Compound  Symmetry  Functional  Result
KCuTe  P6_3/mmc  r2SCAN+rVV10  net spin moment 0.00 μ_B/atom
BaCuScTeSe2  Cmcm  r2SCAN+rVV10 with independent particles and HSE06's gap  spread in the absorption edge across light polarizations 0.75 eV; electronic contribution to the relative permittivity at the independent-particle level 7.84; maximum theoretical power conversion efficiency (PCE) of a solar absorber layer 500 nm thick 17.2 %; abs. coeff. (589 nm) 1.98 per μm
KAlTaN3  Cc  r2SCAN+rVV10  formation energy per atom -1.23 eV/atom
D022 TaNi3  -  DFT-PBEsol  calculated density 12.45 g/cm3; energy relative to the most stable decomposition products -73 meV per atom; DOS at the Fermi level 0.37 per eV per atom